{"formula": "monoclinic zirconium(IV) oxide", "case": "Nb replacing Zr next to C replacing O (Nb_Zr–C_O), charge 0, spin 1/2, on the O site with 4 Zr at a mean 2.21 Å, about C1 symmetry, nucleus: O with 3 Zr at 2.15 to 2.27 Å and 1 Nb at 2.23 Å, 2.54 Å from the atom with the most spin", "xc": "r2SCAN on HSE06 geometries", "remark": "this charge is never the stable one", "¹⁷O NQCC [MHz]": -1.65, "atomic spin population (Voronoi partitioning) [electrons]": 0.064}
{"formula": "alpha-aluminum(III) oxide", "sg": "R3̄c", "case": "Y replacing Al next to Si replacing Al (Y_Al–Si_Al), charge +1, atom: Si with 6 O at 1.79 to 1.86 Å, part of the defect", "xc": "r2SCAN ΔSCF", "remark": "such values missed their lab check; the frozen core may make Si's shifts 10 to 20% too large", "Si 2p core-level binding energy shift relative to substitutional Si on the Al site in charge state +1 [eV]": -0.16, "initial-state Si 2p binding-energy shift with respect to the Si_Al defect with charge +1 [eV]": -0.13, "final-state contribution to the Si 2p core-level shift relative to Si on the Al site in charge state +1 [eV]": -0.03}